DFT results

According to the study of doping limits (r2SCAN+rVV10, against HSE06's band edges), Al1 Ga1 Mg1 Se2 Te2 in C2 has a p-type pinning level E_pin − E_VBM of 0.77 eV, a depth of the n-type pinning level below the bottom of the conduction band of 1.01 eV and a lower of the n-type and p-type doping limits of 0.77 eV. According to the study of doping limits (r2SCAN+rVV10, against HSE06's band edges), LuSbBr3 in P-3 has a p-type pinning level E_pin − E_VBM of -1.11 eV and a depth of the n-type pinning level below the bottom of the conduction band of 0.05 eV. At the the study of doping limits (r2SCAN, against HSE06's band edges) level, In2 N4 Sn1 Zn1 in Pmn21 shows a p-type pinning level E_pin − E_VBM of 1.35 eV and a depth of the n-type pinning level below the bottom of the conduction band of -1.04 eV. At the the study of doping limits (r2SCAN, against HSE06's band edges) level, La2 O4 Si1 Te1 in Pbcm shows a p-type pinning level E_pin − E_VBM of -0.08 eV and a depth of the n-type pinning level below the bottom of the conduction band of 0.91 eV. According to the study of doping limits (r2SCAN+rVV10, against HSE06's band edges), Ga2 K1 S4 Tl1 in C2/c has a p-type pinning level E_pin − E_VBM of 0.20 eV and a depth of the n-type pinning level below the bottom of the conduction band of 0.89 eV. At the the study of doping limits (r2SCAN, against HSE06's band edges) level, Ga2 Mg3 Se6 in C2 shows a p-type pinning level E_pin − E_VBM of 1.01 eV, a depth of the n-type pinning level below the bottom of the conduction band of 0.75 eV and a lower of the n-type and p-type doping limits of 0.75 eV. At the the study of doping limits (r2SCAN, against HSE06's band edges) level, N8 Si5 Ti1 in P-6 shows a p-type pinning level E_pin − E_VBM of 0.27 eV and a depth of the n-type pinning level below the bottom of the conduction band of 0.04 eV. At the the study of doping limits (r2SCAN, against HSE06's band edges) level, Ge1 O6 Sn2 in Pbcn shows a p-type pinning level E_pin − E_VBM of 1.40 eV and a depth of the n-type pinning level below the bottom of the conduction band of -1.93 eV. At the the study of doping limits (r2SCAN+rVV10, against HSE06's band edges) level, Al1 Li1 O4 Zn2 in Pmn21 shows a p-type pinning level E_pin − E_VBM of 1.54 eV and a depth of the n-type pinning level below the bottom of the conduction band of 0.27 eV. According to the study of doping limits (r2SCAN, against HSE06's band edges), Ca1 Mg1 Te2 in R-3m has a p-type pinning level E_pin − E_VBM of -0.23 eV and a depth of the n-type pinning level below the bottom of the conduction band of 0.24 eV. According to the study of doping limits (r2SCAN, against HSE06's band edges), ordered Ba0.125Ca0.875CuN in I-4m2 has a p-type pinning level E_pin − E_VBM of -0.48 eV and a depth of the n-type pinning level below the bottom of the conduction band of -0.83 eV. According to the study of doping limits (r2SCAN+rVV10, against HSE06's band edges), Mg1 S2 Se1 Si1 in Cmc21 has a p-type pinning level E_pin − E_VBM of 0.57 eV, a depth of the n-type pinning level below the bottom of the conduction band of 0.34 eV and a lower of the n-type and p-type doping limits of 0.34 eV. According to the study of doping limits (r2SCAN, against HSE06's band edges), Ca3 F2 Nb4 O12 in C2/c has a p-type pinning level E_pin − E_VBM of 1.86 eV. At the the study of doping limits (r2SCAN+rVV10, against HSE06's band edges) level, Ge1 In1 Na1 Se4 in I-4 shows a p-type pinning level E_pin − E_VBM of 0.90 eV, a depth of the n-type pinning level below the bottom of the conduction band of 0.85 eV and a lower of the n-type and p-type doping limits of 0.85 eV. At the the study of doping limits (r2SCAN, against HSE06's band edges) level, S2 Se1 Zn3 in Imm2 shows a p-type pinning level E_pin − E_VBM of -0.39 eV and a depth of the n-type pinning level below the bottom of the conduction band of 0.03 eV. At the the study of doping limits (r2SCAN, against HSE06's band edges) level, Mg3 Nb6 O11 in P-3m1 shows a p-type pinning level E_pin − E_VBM of -0.41 eV and a depth of the n-type pinning level below the bottom of the conduction band of -0.40 eV. According to the study of doping limits (r2SCAN+rVV10, against HSE06's band edges), Cu1 K1 Te1 in P63/mmc has a p-type pinning level E_pin − E_VBM of -1.38 eV and a depth of the n-type pinning level below the bottom of the conduction band of 1.26 eV. According to the study of doping limits (r2SCAN, against HSE06's band edges), I3 Mg1 Tl1 in Pnma has a p-type pinning level E_pin − E_VBM of -0.02 eV and a depth of the n-type pinning level below the bottom of the conduction band of 0.59 eV. According to the study of doping limits (r2SCAN, against HSE06's band edges), Mo3 O8 Zn2 in P63mc has a p-type pinning level E_pin − E_VBM of 0.73 eV and a depth of the n-type pinning level below the bottom of the conduction band of -0.07 eV. According to the study of doping limits (r2SCAN, against HSE06's band edges), ordered In0.5Al0.5Se in C2/c has a p-type pinning level E_pin − E_VBM of 0.49 eV, a depth of the n-type pinning level below the bottom of the conduction band of 0.88 eV and a lower of the n-type and p-type doping limits of 0.49 eV. According to the study of doping limits (r2SCAN, against HSE06's band edges), ordered Na0.5Li2.5Ga3.5Al0.5SbTe6 in P1 has a p-type pinning level E_pin − E_VBM of 0.68 eV, a depth of the n-type pinning level below the bottom of the conduction band of 0.70 eV and a lower of the n-type and p-type doping limits of 0.68 eV. At the the study of doping limits (r2SCAN+rVV10, against HSE06's band edges) level, NaCuTe in P63/mmc shows a p-type pinning level E_pin − E_VBM of -1.06 eV and a depth of the n-type pinning level below the bottom of the conduction band of 1.56 eV. According to the study of doping limits (r2SCAN+rVV10, against HSE06's band edges), Ca3 Pb1 S6 Sr2 in C2/m has a p-type pinning level E_pin − E_VBM of 0.07 eV and a depth of the n-type pinning level below the bottom of the conduction band of 0.83 eV. At the the study of doping limits (r2SCAN, against HSE06's band edges) level, ordered LiGa0.5Al0.5Si2As4 in P-4 shows a p-type pinning level E_pin − E_VBM of 0.48 eV, a depth of the n-type pinning level below the bottom of the conduction band of 0.28 eV and a lower of the n-type and p-type doping limits of 0.28 eV.